Calculated properties

| Formula | Symmetry | Case | Theory | Remark | Surface energy σ [J/m2] |
|---|---|---|---|---|---|
| InSn2Te3 | P-3m1, no. 164 | (11-20) surface, 8.8 Å film | r²SCAN | - | 0.21 |
| MgCdS2 | Pna21, no. 33 | (100) surface, 3.5 Å film | PBEsol | - | 0.40 |
| TiCo5Al4 | P4/mmm | (101) surface, 11.2 Å film | PBEsol | - | 2.96 |
| Ti3MoGa2 | P4/mmm | (110) surface, 6.8 Å film | r²SCAN | - | 1.99 |
| SrSnS2 | P21/m, no. 11 | (100) surface, 4.2 Å film | r²SCAN | - | 0.45 |
| V2IrC | R3m, no. 160 | (11-20) surface, 7.1 Å film | r²SCAN | - | 3.28 |
| LaVO4 | I41/a, no. 88 | (001) surface, 5.9 Å film | LDA | doubtful: it includes the strain energy of another functional's geometry | 0.80 |
| WCo5Pt6 | Cmmm | (010) surface, 11.3 Å film | r2SCAN+rVV10 | - | 2.59 |
| PdIn | C2/m, no. 12 | (100) surface, 17.7 Å film | PET-OMAD-S (machine-learned potential) | - | 1.48 |
| CoNi2 | P-3m1, no. 164 | (0001) surface, 6.0 Å film | r²SCAN | doubtful: it includes the strain energy of another functional's geometry | 1.93 |
| Ti2V3C4 | C2/m, no. 12 | (001) surface, 19.0 Å film | vdW-DF3-opt1 | doubtful: it includes the strain energy of another functional's geometry | 2.56 |
| AlNbO4 | C2/c, no. 15 | (010) surface, 10.1 Å film | SevenNet-0 (machine-learned potential) | - | 1.25 |
| W6Mo | C2/m, no. 12 | (100) surface, 9.0 Å film | EAM (force field) | - | 3.03 |
| Sr2PtAl | R3m, no. 160 | (11-20) surface, 10.8 Å film | HSE06 | doubtful: it includes the strain energy of another functional's geometry | 0.64 |
| HfAuIn | Cmcm, no. 63 | (001) surface, 8.4 Å film | PBEsol | - | 1.43 |
| Cd5S4Se | I-4, no. 82 | (100) surface, 4.6 Å film | PET-MAD-S 1.6 (machine-learned potential) | - | 0.64 |
| La3FeC3 | Cmcm | (010) surface, 10.6 Å film | PBEsol | - | 0.96 |
| La3NiIn3Ge2 | P-62m, no. 189 | (10-10) surface, 6.5 Å film | r²SCAN | - | 0.88 |
| In3Ga2PSb4 | Imm2, no. 44 | (100) surface, 4.4 Å film | r²SCAN | - | 0.39 |
| CaCoNi2Ga4 | R-3m, no. 166 | (11-20) surface, 8.0 Å film | PBEsol | - | 1.33 |
| Ba2O | P4/nmm | (100) surface, 7.6 Å film | MS-PBEl | doubtful: it includes the strain energy of another functional's geometry | 0.25 |
| Nb4ZnSi | P4/mcc, no. 124 | (101) surface, 7.8 Å film | HSE06 | doubtful: it includes the strain energy of another functional's geometry | 2.46 |
| Ir2NiCu2Al5 | Amm2, no. 38 | (010) surface, 8.3 Å film | r2SCAN+rVV10 | doubtful: it includes the strain energy of another functional's geometry | 1.75 |
| Ni2Zn2Ge | P-3m1, no. 164 | (10-10) surface, 13.6 Å film | PBEsol | - | 1.81 |
| HgZnS2 | Pna21, no. 33 | (100) surface, 10.2 Å film | TM | doubtful: it includes the strain energy of another functional's geometry | 0.34 |
| IrCu3Al6 | P3m1, no. 156 | (11-20) surface, 6.2 Å film | PBEsol | - | 1.48 |
| ZnO | I4/m, no. 87 | (110) surface, 17.4 Å film | vdW-DF2 | doubtful: it includes the strain energy of another functional's geometry | 0.52 |
| BaRuZnP | P4/nmm, no. 129 | (100) surface, 7.9 Å film | optB88-vdW | doubtful: it includes the strain energy of another functional's geometry | 0.92 |
| Hf2AlC MAX phase | P63/mmc, no. 194 | (10-10) surface, 14.0 Å film | PBEsol | - | 2.64 |
| AgPS | Pnma, no. 62 | (100) surface, 17.7 Å film | SevenNet-0 (machine-learned potential) | - | 0.15 |
| Ti3Te | Pm-3m, no. 221 | (111) surface, 11.8 Å film | r²SCAN | - | 1.27 |
| BaCuBSe3 | C2/m, no. 12 | (100) surface, 15.4 Å film | SevenNet-l3i5 (machine-learned potential) | - | 0.24 |